First-principles data

compound & space group & case & functional & remark & result \\
\hline
CsK$_2$RbAu$_2$P$_2$ & Pm, no. 6 & +2% (001) biaxial strain & DD-RSH-CAM & - & calculated smallest direct gap 1.954 eV \\
AlScIn$_2$N$_4$ & I4/mmm, no. 139 & under an applied pressure of 8 GPa & HSE & - & volume 10.9 Å³ per atom \\
barium aluminate & P6$_3$22, no. 182 & ε_[1$\bar{1}$00] = +0.75%, uniaxial & PET-MAD-S 1.6+D3(BJ) (machine-learned potential) & without LO-TO splitting & highest zone-center phonon 970 cm⁻¹ \\
InAlPAs & Pmm2, no. 25 & ε = +1.5% along [001], all other strain components zero & GGA-PBEsol & - & lowest optical phonon at the zone centre (negative if imaginary) 46.72 cm⁻¹ \\
CsAlSi & P$\bar{6}$m2, no. 187 & - & GGA-PBEsol & doubtful: the gap is so narrow that the bands may be crossed or inverted & calculated smallest direct gap 0.622 eV \\
NbNiCu & I4mm, no. 107 & - & r²SCAN & without LO-TO splitting & highest zone-center phonon 257 cm⁻¹ \\
Cs3RbAu2As2 & Pm & - & r²SCAN & - & volume 36.2 Å³ per atom \\
Na$_2$NiZnO$_4$ & P2/m, no. 10 & - & r²SCAN & without LO-TO splitting & highest zone-center phonon 562 cm⁻¹ \\
BaCd$_2$Sb$_2$ & Fmmm, no. 69 & - & HSE & - & volume 31.2 Å³ per atom \\
BaTeBr & Immm & - & GGA-PBEsol & - & lowest optical phonon at the zone centre (negative if imaginary) -26.31 cm⁻¹ \\
Nb$_3$CuAu$_2$Zn$_6$ & Cmmm, no. 65 & ε_[010] = -2.4%, uniaxial & CHGNet 0.3.0 (machine-learned potential) & - & energy relative to the unstrained cell 0.831 meV/atom; uniaxial stress, positive in tension -0.636 GPa \\
cesium hydrosulfide & P2$_1$/m, no. 11 & lattice parameters set to RbHS values & r²SCAN & - & mean electronic relative permittivity 2.982; long-wavelength refractive index (mean over directions) 1.727 \\